First-principles data

Mo(110)-(2×1)-O (θ = 1/2, 3-fold hollow sites), O atom (in CH3O; bonded to C, and to 3 Mo of the surface) of reacted SiMe3(OMe) (split into C3H9Si (on O) and CH3O (on Mo)), surface coverage 0.89 nm⁻²
functional: RPBE ΔSCF on r2SCAN+rVV10 geometries
remark: its lab check passed, but had no case like this; other products may be lower
binding energy Eb of the oxygen 1s level with respect to the Fermi energy after calibration to one experimental line: 532.11 eV

gaseous Si(nPr)F3, name: trifluoro(propyl)silane
functional: B2GP-PLYP-D3(BJ)//ωB97X-D3(BJ)
remark: the ion is at best metastable; a dipole-bound anion wouldn't show in this basis
adiabatic electron affinity (EA_a): -0.97 eV

NbCl5 adsorbed on α-cristobalite SiO2(101) with 2.4 OSiMe3 and 2.4 OH per nm², coverage 0.61 per nm², intact
functional: rev-vdW-DF2//r2SCAN+rVV10
remark: not checked against measurements; distant slab atoms move, so it may depend on the cell's size; one of several forms of this termination
adsorption energy E_ads (negative = exothermic): -0.59 eV

amorphous In-Ga-Zn oxide (In:Ga:Zn = 2:2:1), Ga atom (bonded to 4 O at 1.80 to 1.89 Å) (the lower in coupling of 2 such), defect-free, quenched sample 4
functional: HSE06 on r2SCAN geometries
remark: such values missed their lab check; a learned potential made the glass
⁷¹Ga NMR quadrupolar coupling parameter C_Q: -17.9 MHz

a-Ga-Zn-O (cation ratio Ga:Zn = 1:2), Zn atom (neighbours O at 1.92, 1.97, 2.03 and 2.03 Å; nearest metal Zn at 2.85 Å; 5.23 Å from the defect) at an O vacancy (charge +1; the missing O was bonded to 1 Ga and 3 Zn; nearest metals Ga at 2.0 Å, Zn at 2.2 Å, Zn at 2.3 Å, Zn at 2.7 Å and Zn at 3.3 Å)
functional: HSE06 on r2SCAN geometries
remark: not checked against measurements; a learned potential made the glass; the isotropic part lacks core polarization; this form is never the stable one in HSE06
Fermi contact term a_iso for ⁶⁷Zn: 7.1 MHz
⁶⁷Zn HFC tensor principal value of least magnitude: 6.8 MHz
intermediate-magnitude ⁶⁷Zn A-tensor principal component: 6.8 MHz
largest-magnitude principal value of the ⁶⁷Zn hyperfine tensor: 7.6 MHz

phosphosilicate glass with one P to eight Si (modelled as Si32P4O74), one H2 molecule, at one cell's lowest site, centred 2.94 Å from the nearest atom of the undisturbed glass, closest contact H to O 2.60 Å
functional: r2SCAN on r2SCAN+rVV10 geometries
remark: not checked against measurements; the glass is a bond-switching model
E(host + dissolved gas) − E(host) − E(free gas): -0.03 eV

threefold-coordinated Si atom bonded to one Ge, one O and one Si near the interface of SiO2 with Si0.5Ge0.5(001) pseudomorphically strained to Si, 0.7 Å into the Si0.5Ge0.5 from interface 2, total charge +1, reaction: among the atoms of Si-H + H on an anion, a step that breaks O-H and forms H-H
functional: HISS
remark: one path at one site in one model; a more direct path may be much lower; the H2 is bound to the site; the same calculation in HSE06 missed its lab check
relative TS energy (reference: neutral dangling bond alone + H2 gas + hole at Ev of Si0.5Ge0.5): 0.37 eV

Ir(cyclo-CH2CHCHCHCHCH)* → Ir* + cyclo-CH2CHCHCHCHCH* on Ir(211)
functional: rev-vdW-DF2
remark: a lower path, on which other bonds change too, may exist
iridium-carbon distance in the activated complex (bond being broken): 2.53 Å
ν‡ (magnitude of the imaginary frequency, fixed slab): 152 cm⁻¹
transition-state net Bader charge of the adsorbate: -0.20 e
ΔE_ZPE‡ for the forward reaction: -0.06 eV

one K atom on free-standing pristine monolayer 1T-HfS2, where it lands
functional: r2SCAN+rVV10
remark: the spin state depends on the k-mesh
Hirshfeld spin population of K, N↑ − N↓: 0.00 Bohr magnetons
total spin magnetic moment: 1 Bohr magnetons

near-interface dangling-bond defect on a Si atom bonded to three other Si atoms, in HfO2/SiO2 on (001) silicon, distance from interface 4 0.7 Å, within Si, underside (001) face adjoining SiO2
functional: TASK
remark: one site in one model; the same calculation in HSE06 failed its lab check
effective correlation energy U_eff at charge state 0: 0.95 eV

dipolar dissociation (DD) channel e⁻ + WF5(OH) → F⁻ + [WF4(OH)]⁺ + e⁻ (gas phase)
functional: B2GP-PLYP-D3(BJ)//ωB97X-D3(BJ)
remark: not checked against measurements
thermodynamic threshold (T = 0 K): 9.91 eV

clean (110) surface of tungsten, MoO2Cl2 adsorbed on a full inhibitor layer of butanethiol (bound by BuSH → C4H9* + S* + ½ H2; 2.7 per nm²), simulation cell cross-section 1.48 nm²
functional: rev-vdW-DF2//r2SCAN+rVV10
remark: not checked against measurements; the adsorbed precursor is ionized, so this holds only at about one per cell
molecular adsorption energy (negative if bound): -0.78 eV

gas-phase electron-impact dissociative ionization e + WCl6 → WCl5⁺ + Cl + 2e
functional: PBE0-D3(BJ)//ωB97X-D3(BJ)
remark: not checked against measurements
thermodynamic threshold (T = 0 K): 10.72 eV

InGaZnO4 (No. 10), Zn_In defect, ordered cation arrangement, most stable geometry at each charge q
functional: r2SCAN
remark: its two charges lie on unlike sites or axes; not checked against measurements
charge-state transition level (−/0) referenced to the VBM: 0.19 eV
∂(ε(0/-1) − E_VBM)/∂P: 1 meV/GPa
pressure dependence of the (0/-1) level depth below EC, d(EC − ET)/dP: 18 meV/GPa

gas-phase dissociative ionization e⁻ + Ni(MeCp)F → Ni(MeCp)⁺ + F + 2 e⁻
functional: PBE0-D3(BJ)//ωB97X-D3(BJ)
remark: not checked against measurements; a ground state's spin is unsure
thermodynamic threshold (T = 0 K): 11.77 eV

a-HfO2 (6.7 OH/nm²), reaction HfCp2Cl2 → HfC10H10Cl* + Cl* (HfCp2Cl2 = dichlorobis(cyclopentadienyl)hafnium), lateral cell area 1.19 nm², under 10 Pa of gas
functional: transition-state theory on HSE06-D3(BJ)//r2SCAN+rVV10
remark: r2SCAN+rVV10 missed its lab check on sticking probabilities; one patch of a glass that a learned potential made; the saddle covers only part of the step; with estimated vibrations
decadic logarithm of the rate coefficient in s⁻¹ for reaction out of the adsorbed state at 250 °C: -1.3

Cu diffusion along the (11-23)[1-100] symmetric tilt grain boundary in hcp Ru
functional: RPBE
remark: the same calculation in r2SCAN missed its lab check
segregation energy relative to the most stable site in bulk Ru (negative = favourable): -0.67 eV

zinc-blende InP (F-43m), interstitial N
functional: HSE06
remark: a lower state may be missing; this method missed its lab check
charge-state transition level (0/+) referenced to the VBM: 0.53 eV
charge-state transition level (0/+) under the CBM: 0.89 eV

O-site vacancy in amorphous quaternary In–Ga–Zn–O, In:Ga:Zn = 5:1:3, 168-atom supercell, sample 6
functional: HISS + transition-state theory with r2SCAN prefactors
remark: a learned potential made the glass; not checked against measurements
log10 diffusion coefficient (cm²/s) of the defect with charge +2 at T = 100 °C: -20.7
log10 diffusion coefficient (cm²/s) of the defect with charge +2 at T = 200 °C: -16.2
log10 diffusion coefficient (cm²/s) of the defect with charge +2 at T = 300 °C: -13.3
log10 diffusion coefficient (cm²/s) of the defect with charge +2 at T = 400 °C: -11.3

AlN(0001) with 0.75 ML NH2 + 0.25 ML NH3 on the surface Al atoms, reaction N-H* + MoO2(acac)2 → N-MoO2(acac)* + Hacac (MoO2(acac)2 = bis(acetylacetonato)dioxomolybdenum), lateral cell area 1.00 nm², under 10 Pa of gas
functional: transition-state theory on rev-vdW-DF2//r2SCAN+rVV10
remark: this method missed its lab check on sticking probabilities; a higher saddle may lie on the way; an unconfirmed saddle; an upper limit; crowded by its periodic images; from a constrained structure, not a true saddle; the polar slab has an unscreened field
Arrhenius activation energy Ea with the adsorbed state as initial state, T = 250 °C: 1.85 eV
decadic logarithm of the rate coefficient in s⁻¹ for reaction out of the adsorbed state at 250 °C: -6.1

the gas-phase reaction ZnClI → ZnI + Cl
functional: PBE0-D3(BJ)
d_reactant(Zn-Cl), leaving ligand: 2.077 Å
Wiberg-Mayer bond order to the leaving group (total): 0.47
relaxed bond force constant k_relaxed for the bond that dissociates: 262 N/m
QTAIM charge of the leaving ligand in the reactant: -0.56 e
electronic dissociation energy with fragments kept at their geometries in the reactant: 425 kJ/mol

gas-phase protolysis Cu(Me-amd) + HI → CuI + HMe-amd, HMe-amd: N,N'-dimethylacetamidine, Me-amd: N,N'-dimethylacetamidinate
functional: ωB97M-V//ωB97X-D3(BJ)
remark: this method missed its lab check on transition metals' reaction enthalpies
ΔH_rxn at 298 K: -119.0 kJ/mol
Gibbs free energy of the products relative to the reactants at 100 °C and 1 bar: -124.1 kJ/mol
Gibbs free energy of the products relative to the reactants at 200 °C and 1 bar: -125.7 kJ/mol
Gibbs free energy of the products relative to the reactants at 300 °C and 1 bar: -127.3 kJ/mol
Gibbs free energy of the products relative to the reactants at 400 °C and 1 bar: -128.8 kJ/mol

clean TiN(100), reaction [C5H7O2]* + Mo(PhEt)2 → [C5H7O2]Mo(PhEt)* + PhEt (Mo(PhEt)2 = bis(ethylbenzene)molybdenum) at a full inhibitor layer of acetylacetone (enol) (bound by Hacac → C5H7O2* + ½ H2; 3.4 per nm²), less one molecule per cell,, simulation cell cross-section 1.78 nm²
functional: optB88-vdW//r2SCAN+rVV10
remark: not checked against measurements; from a constrained structure, not a true saddle
saddle-point energy relative to the isolated reactants: 2.07 eV

thermal IrSi ALD on IrSi(011) (Si termination, b < a < c) with Ir(CH2CHCH2)3 as the precursor and SiH4 followed by H2 as co-reactants, doses: 10 Pa for 2 s then 100 Pa for 10 s then 100 Pa for 10 s, with 5 s purges
functional: a mean-field microkinetic model on r2SCAN+rVV10//rev-vdW-DF2 (worse than guessing on published processes)
remark: this model missed its lab check; growth from the precursor alone may be false; the model has no sink for the precursor's carbon, so any that stays limits growth; unlimited, CVD-like growth from an endless supply of gas, off the film's composition, with solid C favoured
net areal density of Ir atoms added per cycle at 300 °C: 3.8 atoms/nm²
net areal density of Si atoms added per cycle at 300 °C: 6.4 atoms/nm²
net areal density of Ir atoms added per cycle at 400 °C: 52 atoms/nm²
net areal density of Si atoms added per cycle at 400 °C: 87 atoms/nm²